DFT results

1. MnNi3S4 (P-43m), -1.5% biaxial strain in the (110) plane: hybrid DFT (HSE06) calculated band-gap energy 0.00 eV
2. hexagonal Sc3Si5 (P-62m): DFT (r2SCAN) E_f -0.64 eV per atom [experiment: Sc3Si5 (AlB2 type, P6/mmm): formation enthalpy = -0.737 eV/atom (298 K)]
3. cubic Cu7AgP4 (P-43m): PET-MAD-S 1.6 (machine-learned potential) cell volume per atom 14.1 A^3/atom
4. orthorhombic ordered Ba0.75Ca0.25Te (Cmmm): DFT (r2SCAN) longest Ca–neighbour distance in the first coordination sphere 3.342 Å
5. rhombohedral InGa2B2As5 (R3m), under 1.5 GPa: HISS+SOC calculated band-gap energy 0.47 eV
6. hexagonal CaZnOS (P63mc), +1.5% [11-20] uniaxial strain: DFT-PBEsol softest optical mode frequency at q = 0 (negative if unstable) 66.08 cm^-1, one-third of the trace of the high-frequency dielectric tensor 4.947, orientationally averaged refractive index in the long-wavelength limit 2.224
7. BeHg3S2Se2 (Fmm2), +2% biaxial strain in the (001) plane, other dimensions held: vdW-DF-cx strain-induced change in total energy 6.929 meV/atom, mean in-plane stress σ∥ (positive = tensile) 2.306 GPa
8. triclinic NaAgHgSiSeTe3 (P1): DFT (LDA) directional harmonic mean hole mass ⟨1/mh*⟩⁻¹ 0.699 m_0